Computed values

Within r2SCAN+rVV10, aluminum-doped tetragonal HfO2 (space group P42/nmc) with Al on 6.25% of its cation sites and compensating vacancies on 1.56% of its O sites (clamped to the polar phase's (111) plane at +3% biaxial strain, in its own lowest orientation, one quasi-random Hf30Al2O63 cell) (remark: not checked against measurements; the tetragonal cell is distorted, and is tetragonal only on average) is found to have a computed VBM–CBM gap (counting any defect levels) of 4.76 eV.